Calculated properties

Within vdW-DF3-opt2, half-Heusler TiRhBi is found to have a min. optical phonon freq. at Γ (imag. as negative) of 179.1 cm-1.
W₃NbC₂N₂ (space group Pmm2) was studied in DFT-r2SCAN, where its bulk resistivity at room temperature equals 30.1 μΩ cm.